Computed values

| Crystal | Symmetry | Case | Functional | Remark | Result |
|---|---|---|---|---|---|
| Ba$_{3}$OsRu$_{2}$Rh$_{3}$P$_{6}$ | F222 | - | DFT-LDA | doubtful: it includes the strain energy of another functional's geometry | formation energy -1.00 eV per atom |
| In$_{2}$Ga$_{3}$AlSb$_{6}$ | Pm | point defect Al$_\text{Ga}$[0] (site 3 of 3), 24-site supercell | DFT-LDA | - | calculated gap between filled and empty levels 0.034 eV |